HSE06 gives the neutral Ar_i defect in MgNi2IrO6 in No. 146 (40-atom host supercell) (remark: doubtful) a calculated highest occupied to lowest unoccupied eigenvalue gap of 0.000 eV, a cell spin magnetic moment of 6 μ_B and a maximum atom-resolved spin moment of 1.574 μ_B.
MS0 predicts that the neutral K_i defect in KNa2SbCl6 in No. 146 (30 atoms per supercell, pure elements as reference) (remark: doubtful: it includes the strain energy of another functional's geometry) has an energy of formation of -0.54 eV.
r2SCAN gives MgPdAuZn5 in C2/m an E_f of -0.26 eV/atom.
r2SCAN gives a (100)-oriented surface of Ag2Cu3 in No. 129 (11.5 Å thick film) a vacuum work function of 4.24 eV.
PBEsol gives InGaAlSb3 in No. 156 a compression modulus of 48 GPa.
LDA gives YCo2Si2 in I4/mmm a N(E) within ~0.4 eV of EF of 0.643 states/eV per atom.
r2SCAN gives Bi substituting for Mo in Mg2Mo3O8 in P63mc (1 in 6) an a-axis length of 6.035 angstrom, a length of lattice vector c of 10.14 angstrom and an average bond length at the dopant site (6 nearest neighbors) of 2.259 angstrom.
PBEsol predicts that a thin film exposing the (10-10) face of Ti6Bi2P (thickness: approx. 12 Å, indexing: ordered cell, substitution: Ta for outermost Ti) has a mean nearest-neighbor separation of 2.569 angstrom, a vertical height h between the lowest and highest atoms of 10.94 angstrom and a shortest interatomic distance between a substituted site and the remainder of the film of 2.488 angstrom.